DFT results

formula	symmetry	system	theory	remark	ΔE_sub [eV]
Ti3WC4	R-3m	Zr_Ti center (site 2 of 2), 1-in-12 replacement	r2SCAN	-	0.6
LuNaS2	R-3m	Bi_S center, 1-in-14 replacement	r2SCAN	-	4.9
CoFe6Mn	P4/mmm	Pd_Co center, 1-in-4 replacement	PBE	-	0.6
Pb4S2SeTe	R3m	As_Se center, 1-in-4 replacement	PBE	-	1.6
BN	P-6m2	Si substituting for N (site 1 of 2), 1 in 24	rVV10	-	8.2
Li2O	R-3m	Zn_Li center, +1.6% biaxial strain in the (111) plane, 1/16 doping	PBEsol+D3(BJ)	doubtful: it includes the strain energy of another functional's geometry	4.1
SnGe3	R3m	Sb_Ge center (next to 4 Ge), biaxial ε∥ = +0.5% in (0001) ({111} in cubic indices), 1/21 substitution	MS2	doubtful: it includes the strain energy of another functional's geometry	0.6
AlScO3	R3	Zr_Sc center (site 2 of 2), 1-in-8 replacement	RPBE	doubtful: it includes the strain energy of another functional's geometry	2.3
MoWTaN3	P3m1	Na_Ta center, 1-in-4 replacement	PET-MAD-S 1.6 (machine-learned potential)	-	0.5
PtSnS4	P-3m1	Sb_Sn center, +2% biaxial strain in the (0001) plane, 1/4 doping	r2SCAN+D3(BJ)-ATM+SOC	-	1.2
Zn4CdMgO6	Pmm2	Cu_Zn center (site 2 of 2), 1-in-8 replacement	PBEsol	-	2.5
Bi2AlIn	P-4m2	Si_Al center, 1-in-8 replacement	SevenNet-l3i5+D3(BJ) (machine-learned potential)	-	0.5
SnZr2SiO8	I-4m2	Ga_Si center, 1-in-4 replacement	PBE	-	5.3
IrS2	Pa-3	Nb_Ir center, 1-in-8 replacement	MACE-MPA-0 (machine-learned potential)	-	-0.7
TiSi3C4	P3m1	N_C center (site 4 of 4), 1-in-16 replacement	PET-OMat-S (machine-learned potential)	-	-2.0
VNbTaN3	R3	Hf_Ta center, 1-in-4 replacement	PET-OMat-S (machine-learned potential)	-	-0.6
Mg3S2Se	P3m1	Te_S center (site 2 of 2), 1-in-8 replacement	PET-OMat-S (machine-learned potential)	-	1.3
PdTe2	Pa-3	Co_Pd center, 1-in-8 replacement	PBEsol	-	0.4
HfNbC2	P3m1	P substituting for C, 1 in 18	PBEsol	-	0.4
TiHfO4	F-43m	Ga substituting for Hf, 1 in 4	PET-OMat-S+D3(BJ) (machine-learned potential)	-	6.8
Sn4Ag4La3	C2/m	Sr_La center (6-fold site), 1-in-9 replacement	PBEsol	-	0.6
GeSi5	P2/m	Al_Ge center, 1-in-4 replacement	AM05	doubtful: it includes the strain energy of another functional's geometry	1.0
phenacite-type Ge3N4	-	Sb_Ge center, 1-in-12 replacement	PBE	-	3.3
LaB4C2	Amm2	S_C center, 1-in-8 replacement	PBE	-	-0.2
NbTaC2	P-6m2	W_Nb center, 1-in-9 replacement	optB88-vdW	doubtful: it includes the strain energy of another functional's geometry	0.2
NbBaO3	P6_3/mmc	La_Ba center (site 1 of 2), 1-in-6 replacement	revTPSS	doubtful: it includes the strain energy of another functional's geometry	0.0
AlGaN2	R3m	Mg_Al center, 1-in-7 replacement	SevenNet-l3i5+D3(BJ) (machine-learned potential)	-	2.5
Cu8SbAs3	Amm2	Sn_As center (site 1 of 2), 1-in-6 replacement	SevenNet-l3i5 (machine-learned potential)	-	0.0
Mg5Hg3	P63/mcm	Ga substituting for Hg, 1 in 12	PBE	doubtful	0.1
AlGaIn2N4	I-4	Si_Ga center, 1-in-4 replacement	PBE	-	-1.0
Pb6S3SeTe2	P2/m	Ag_Pb center (next to 4 S and 2 Te), 1-in-12 replacement	PBE	-	1.3
ThSiS	I4/mmm	Ge_Si center, 1-in-10 replacement	PBEsol	-	-0.2